Compound	Space group	Functional	Remark	ΔE_mix vs. Cm CuMnGaS3 and Cm CuMnGaSe3 [meV/atom]
CuMnGaSeS2	P1	N12	not the ground state; doubtful: it includes the strain energy of another functional's geometry	1.491
Ga2Mn2Cu2Se5S	P1	r²SCAN	not the ground state; doubtful: it includes the strain energy of another functional's geometry	-0.943